First-principles data

compound & space group & system & theory & remark & result \\
\hline
orthorhombic ordered Mg$_{0.5}$Zn$_{0.5}$O & Pmn2$_1$ & biaxial ε$_∥$ = -0.8%, (001) plane & rigid-ion Morse (force field) & - & volume 12.4 Å³/atom \\
Ni5SiP & P4/mmm & - & HSE06 hybrid DFT & doubtful: it includes the strain energy of another functional's geometry & formation enthalpy -0.51 eV atom⁻¹ \\
Pt2CuAl4 & P4/mmm & - & MS2 & doubtful: it includes the strain energy of another functional's geometry & formation enthalpy -0.74 eV atom⁻¹ \\
rhombohedral Al$_5$N$_2$As$_3$ & R3m & - & DFT-LDA & - & near-Fermi-level density of states (DOS, window half-width ≈ 0.2 eV) 0.083 states/eV per atom \\
trigonal LaZrCo$_2$Sn$_2$ & P-3m1 & - & MACE-MPA-0 (machine-learned potential) & - & elastic constant C$_{44}$ 72.92 GPa; ν$_H$ 0.257; v$_L$ (polycrystal) 5.003 km/s; polycrystalline transverse sound velocity 2.861 km/s; θ$_D$^el 341.0 K \\
CdZn3SiO6 & R3m & - & DFT (PBEsol) & - & electron effective mass m* 0.13 m0 \\
orthorhombic ScIn$_2$AlN$_4$ & Cmmm & pressurized to 6 GPa & DFT (PBEsol) & without LO-TO splitting & highest Γ-point phonon frequency 672 1/cm \\
monoclinic hafnium tritelluride (HfTe$_3$) & P2$_1$/m & - & HSE12s+SOC & - & near-Fermi-level density of states (DOS, window half-width ≈ 0.4 eV) 0.232 states/eV per atom \\
SrZnPtO4 & P2/m & - & r2SCAN meta-GGA & - & maximum zone-centre phonon frequency ω$_{max}$ of the modelled cell 555.8 1/cm; enthalpy of mixing ΔH$_{mix}$ from the Cmmm end members Zn$_2$PtO$_4$ and Sr$_2$PtO$_4$ -32.51 meV per atom \\
tetragonal ZnGa$_2$SnN$_4$ & I-4 & - & DFT (PBEsol) & - & frequency of the lowest Γ-point optical mode (negative values denote imaginary frequencies) 155.5 1/cm \\
rhombohedral MgAl$_2$TiO$_6$ & R3 & - & PBEsol+DMFT & - & calculated band gap 4.84 eV \\
CuPt-ordered Ga$_{0.5}$Al$_{0.5}$As & - & - & GFN1-xTB (tight binding) & - & volume 22.8 Å³/atom \\